Computed values

* LaPtGaAl₂ in I4mm, tetragonal: DFT (r2SCAN) colour CIELAB (L*) 79, colour CIELAB (a*) 1, colour CIELAB (b*) 4, colour CIELAB (C*) 4
* RbCdIn₆ in P4/mmm, tetragonal: DFT (r2SCAN) colour CIELAB (L*) 85, colour CIELAB (a*) 1, colour CIELAB (b*) 1, colour CIELAB (C*) 2
* Y3Pt4Si4 in Immm: DFT (r2SCAN) colour CIELAB (L*) 71, colour CIELAB (a*) -2, colour CIELAB (b*) 16, colour CIELAB (C*) 16
* Ba₂GaSn₃ in Cm, monoclinic: DFT (r2SCAN) colour CIELAB (L*) 73, colour CIELAB (a*) -1, colour CIELAB (b*) -3, colour CIELAB (C*) 3
* YScAgAl in F4̄3m, cubic: DFT (r2SCAN) colour CIELAB (L*) 73, colour CIELAB (a*) 5, colour CIELAB (b*) 5, colour CIELAB (C*) 7
* HoNi4Cd in F-43m: DFT (r2SCAN) colour CIELAB (L*) 82, colour CIELAB (a*) 0.00, colour CIELAB (b*) 14, colour CIELAB (C*) 14
* Ti₂Cr₃Si in P6₃/mmc, hexagonal: DFT (r2SCAN) colour CIELAB (L*) 83, colour CIELAB (a*) -2, colour CIELAB (b*) 4, colour CIELAB (C*) 5
* Ca₆AgGa₅ in Cmmm, orthorhombic: DFT (r2SCAN) colour CIELAB (L*) 81, colour CIELAB (a*) 4, colour CIELAB (b*) 5, colour CIELAB (C*) 6
* Y₃ScGe₂C in Immm, orthorhombic: DFT (r2SCAN) colour CIELAB (L*) 74, colour CIELAB (a*) -1, colour CIELAB (b*) 6, colour CIELAB (C*) 6
* Sc6CoSn2 in P-62m: DFT (r2SCAN) colour CIELAB (L*) 73, colour CIELAB (a*) 1, colour CIELAB (b*) 3, colour CIELAB (C*) 3
* Ba₅Ag₄Zn in P4/mmm, tetragonal: DFT (r2SCAN) colour CIELAB (L*) 65, colour CIELAB (a*) -3, colour CIELAB (b*) -20, colour CIELAB (C*) 20
* ZrCoIrGa in F4̄3m, cubic: DFT (r2SCAN) colour CIELAB (L*) 72, colour CIELAB (a*) -2, colour CIELAB (b*) -4, colour CIELAB (C*) 4
* HfNbBi in C2/m: DFT (r2SCAN) colour CIELAB (L*) 77, colour CIELAB (a*) 0.00, colour CIELAB (b*) 2, colour CIELAB (C*) 2
* Ni2PdZn4 in I4/mmm: DFT (r2SCAN) colour CIELAB (L*) 81, colour CIELAB (a*) 3, colour CIELAB (b*) 11, colour CIELAB (C*) 11
* Mg₂ZrIn in P4/mmm, tetragonal: DFT (r2SCAN) colour CIELAB (L*) 76, colour CIELAB (a*) 0.00, colour CIELAB (b*) 4, colour CIELAB (C*) 4
* Sc₄NiCu₂Zn in R3̄m, rhombohedral: DFT (r2SCAN) colour CIELAB (L*) 69, colour CIELAB (a*) 0.00, colour CIELAB (b*) 3, colour CIELAB (C*) 3